Computed values

HSE06 predicts that LaInTeO6 (P-31c, trigonal) has an ε_∞ of 3.51, a n of 1.87, a double refraction of 0.078, a normal-incidence reflectivity from ε_∞ of 0.093 and an electronic polarizability of 14.1 Å³ per formula unit.

r2SCAN gives zirconium sulfide (ZrS2) (Fd-3m, cubic) a square root of the per-axis mean-square displacement (MSD) of Zr at 298 K of 0.101 Å and a square root of the per-axis mean-square displacement (MSD) of S at 298 K of 0.094 Å.